crystal & case & method & shortest distance from the molecule's I to an inhibitor's H [Å] & vertical position of the precursor's Si atom relative to the topmost non-hydrogen atom of the unperturbed layer, positive above [Å] & Bader net charge of the adsorbate [e] \\
\hline
clean (111) surface of copper & SiH2I2 adsorbed on a full inhibitor layer of aniline (bound by aniline → C6H6N* + ½ H2; 5.4 per nm²), surface cell area 1.48 nm² & r²SCAN+rVV10 & 3.20 & 3.0 & 0.01 \\